Ga4BAs3Sb2 in R3m (fixed Al4BAs3Sb2 cell) was studied in WC, where its calculated bandgap equals 0.00 eV.